Compound & Theory & Oxygen coverage [ML] \\
\hline
chemisorbed O on 1 ML Pt/Ru(0001) after dosing 300 L of O2 at 600 K & kinetic Monte Carlo on BEEF-vdW (VASP) & 0.00 \\
adsorbed oxygen on the (111) face of platinum held at a strain of +2% and exposed to 10 L of O2 at T = 450 K & kinetic Monte Carlo on the mean of r2SCAN and BEEF-vdW & 0.17 \\
oxygen adsorbed on W(110) after dosing 1.5 L O2 at 200 K & kinetic Monte Carlo on PET-MAD (a learned potential) & 0.47 \\
oxygen adsorbed on Ru(0001) after dosing 10 L O2 at 400 K & kinetic Monte Carlo on BEEF-vdW (Quantum ESPRESSO) & 0.64 \\
chemisorbed O on 1 ML Pt/Ir(111) after dosing 30 L of O2 at 200 K & kinetic Monte Carlo on the mean of r2SCAN and BEEF-vdW & 0.00 \\